{"compound": "OH-covered bixbyite-type Y2O3(111) with 3.1 nm⁻² bridge-bonded OH, after one-for-one Br-for-OH exchange of 0.5 OH nm⁻²", "system": "1.94 nm² cell", "method": "r²SCAN+rVV10", "number of back bonds broken in the simulation cell": 0}
{"compound": "I/CoSi2(111) (Si-Co-Si trilayer termination) at 0.9 I nm⁻², from the clean surface", "system": "1.10 nm² cell", "method": "r²SCAN+rVV10", "number of back bonds broken in the simulation cell": 0}
{"compound": "diamond(100)-(2×1), with one H on each dimer atom, after adsorbing 3.0 HCl per nm²", "system": "1.01 nm² cell", "method": "r²SCAN+rVV10", "remark": "a rebuilt layer, which a real surface needn't reach", "number of back bonds broken in the simulation cell": 1}
{"compound": "rearranged form of fluorinated α-Al2O3(1-102), with terminal F and bridging F, after replacing 0.8 O per nm² by 2 F each", "system": "1.22 nm² cell", "method": "r²SCAN+rVV10", "remark": "a rebuilt layer, which a real surface needn't reach", "number of back bonds broken in the simulation cell": 14}
{"compound": "initially bare Nb(110), after adsorbing 4.3 N per nm²", "system": "0.92 nm² cell", "method": "r²SCAN+rVV10", "number of back bonds broken in the simulation cell": 0}
{"compound": "initially bare Ge(100), with buckled dimers (p(2×2)), after adsorbing 4.7 I per nm²", "system": "1.28 nm² cell", "method": "r²SCAN+rVV10", "number of back bonds broken in the simulation cell": 0}
{"compound": "anatase TiO2(101), fluorinated (5.2 terminal + 5.2 bridging F nm⁻²), with 0.9 O nm⁻² each exchanged for 2 F", "system": "1.16 nm² cell", "method": "r²SCAN+rVV10", "remark": "a rebuilt layer, which a real surface needn't reach", "number of back bonds broken in the simulation cell": 3}
{"compound": "I/Rh(111) with 1.3 I atoms nm⁻² adsorbed on the originally clean surface", "system": "0.75 nm² cell", "method": "r²SCAN+rVV10", "remark": "its electronic state is in doubt; r2SCAN+rVV10's magnetism here may be an artefact", "number of back bonds broken in the simulation cell": 0}
{"compound": "S-covered Si(100) at 13.5 S atoms/nm², starting from the clean p(2×2) buckled-dimer surface", "system": "1.18 nm² cell", "method": "r²SCAN+rVV10", "remark": "a rebuilt layer, which a real surface needn't reach", "number of back bonds broken in the simulation cell": 14}
{"compound": "4H-SiC(000-1) surface with every top-layer C capped by one H, after 1.0 H per nm² are exchanged for Cl", "system": "0.98 nm² cell", "method": "r²SCAN+rVV10", "remark": "on the hexagonally stacked one of this polytype's two terraces", "number of back bonds broken in the simulation cell": 0}
{"compound": "Br-covered InP(110) at a coverage of 5.4 Br atoms/nm², starting from the clean surface", "system": "1.47 nm² cell", "method": "r²SCAN+rVV10", "remark": "a rebuilt layer, which a real surface needn't reach", "number of back bonds broken in the simulation cell": 6}
{"compound": "amorphous Si2N2O with 1.7 NH2/nm², 3.4 OH/nm² and 3.4 NH/nm², after uptake of 5.1 HF/nm²", "system": "1.18 nm² cell", "method": "r²SCAN+rVV10", "remark": "a rebuilt layer, which a real surface needn't reach; one patch of a glass that a learned potential made; the starting surface has a lower form", "number of back bonds broken in the simulation cell": 10}